First-principles data

formula, system, functional, remark, thermochemical threshold energy at 0 K [eV]
gas-phase DEA channel BH2(PH3) + e⁻ → BH2⁻ + PH3, -, PBE0-D3(BJ)//ωB97X-D3(BJ), not checked against measurements; a ground state's spin is unsure, 1.31
gas-phase dissociative ionization e⁻ + Se(vinyl)Cl → Se(vinyl)⁺ (rearranged) + Cl + 2 e⁻, -, B2GP-PLYP-D3(BJ)//ωB97X-D3(BJ), not checked against measurements; a ground state's spin is unsure, 10.93
gas-phase ion-pair formation e⁻ + S(OH)(OiPr) → S(OH)⁻ + OiPr⁺ (rearranged) + e⁻, -, B2GP-PLYP-D3(BJ)//ωB97X-D3(BJ), not checked against measurements, 6.85
reaction ZrCl3I(g) + e⁻ → ZrCl3⁺(g) + I⁻(g) + e⁻, -, CCSD(T)//ωB97X-D3(BJ), not checked against measurements, 8.31
YF⁻ formation by electron attachment to gas-phase YF2 with loss of a neutral fluorine atom, -, B2GP-PLYP-D3(BJ)//ωB97X-D3(BJ), not checked against measurements, 6.15
electron ionization of gaseous GeCl(OH)2 with neutral loss of GeCl(OH) to leave OH⁺ and 2 free electrons, -, PBE0-D3(BJ)//ωB97X-D3(BJ), not checked against measurements, 15.05
the gas-phase dissociative electron attachment e⁻ + Hf(CF3)(OMe)3 → Hf(OMe)3 + CF3⁻, -, PBE0-D3(BJ)//ωB97X-D3(BJ), not checked against measurements, 1.84
gas-phase ion-pair formation e⁻ + AsH2(iPr) → AsH2⁻ + iPr⁺ + e⁻, -, r2SCAN-D4//ωB97X-D3(BJ), not checked against measurements, 8.46
gas-phase dissociative ionization e⁻ + Si(vinyl)F3 → SiF3 + C2H3⁺ + 2 e⁻, -, B2GP-PLYP-D3(BJ)//ωB97X-D3(BJ), not checked against measurements, 13.16
gas-phase dissociative electron attachment e⁻ + GaF3(py) → GaF2(py)⁻ (as loosely held pieces) + F, py: pyridine, r2SCAN-D4//ωB97X-D3(BJ), not checked against measurements, 3.49
reaction ZrI4(g) + e⁻ → ZrI3⁺(g) + I⁻(g) + e⁻, -, PBE0-D3(BJ)//ωB97X-D3(BJ), not checked against measurements, 7.80
gas-phase dissociative ionization e⁻ + SnMe(NMe2) → Sn(NMe2) + CH3⁺ + 2 e⁻, -, PBE0-D3(BJ)//ωB97X-D3(BJ), not checked against measurements, 12.37
the gas-phase dissociative ionization e⁻ + ZnMe(dmp) → ZnMe + dmp⁺ (rearranged) + 2 e⁻, dmp: 3-dimethylaminopropyl, PBE0-D3(BJ)//ωB97X-D3(BJ), not checked against measurements, 8.22
reaction CrCl4(g) + e⁻ → CrCl3⁺(g) + Cl(g) + 2e⁻, -, CCSD(T)//ωB97X-D3(BJ), not checked against measurements; some of this molecule's thresholds have a large triples correction, 12.62
the gas-phase dissociative ionization e⁻ + TaMeCl3 → TaMeCl2⁺ + Cl + 2 e⁻, -, r2SCAN-D4//ωB97X-D3(BJ), not checked against measurements, 11.73
gas-phase dissociative ionization e⁻ + SiMe(SH) → Si(SH) + CH3⁺ + 2 e⁻, -, B2GP-PLYP-D3(BJ)//ωB97X-D3(BJ), not checked against measurements, 12.77
reaction TeHBr(g) + e⁻ → TeH⁺(g) + Br⁻(g) + e⁻, -, B2GP-PLYP-D3(BJ)//ωB97X-D3(BJ), not checked against measurements, 7.74
appearance of Cl⁺ from gaseous SiCl(OH) under electron impact (co-products: Si(OH) + 2 e⁻), -, PBE0-D3(BJ)//ωB97X-D3(BJ), not checked against measurements, 17.56
electron ionization of gaseous BH(OH2) with neutral loss of BH to leave H2O⁺ and 2 free electrons, -, ωB97M-V//ωB97X-D3(BJ), not checked against measurements; a structure keeps a stray imaginary mode; the neutral has a lower form, 12.82
the gas-phase ion-pair formation e⁻ + AlBr2I → AlBrI⁺ + Br⁻ + e⁻, -, r2SCAN-D4//ωB97X-D3(BJ), not checked against measurements, 8.24
gas-phase dissociative ionization e⁻ + RuMeF3 → RuF3⁺ + CH3 + 2 e⁻, -, ωB97M-V//ωB97X-D3(BJ), not checked against measurements; a ground state's spin is unsure, 12.74
BI2⁻ formation by electron attachment to gas-phase BHI2 with loss of a neutral hydrogen atom, -, r2SCAN-D4//ωB97X-D3(BJ), not checked against measurements, 2.40
reaction TaO(NH2)2(g) + e⁻ → Ta(NH2)2⁺(g) + O(g) + 2e⁻, -, ωB97M-V//ωB97X-D3(BJ), not checked against measurements; a ground state's spin is unsure, 14.59
the gas-phase dissociative electron attachment e⁻ + GeMe3(SMe) → GeMe2(SMe) + CH3⁻, -, PBE0-D3(BJ)//ωB97X-D3(BJ), not checked against measurements, 3.29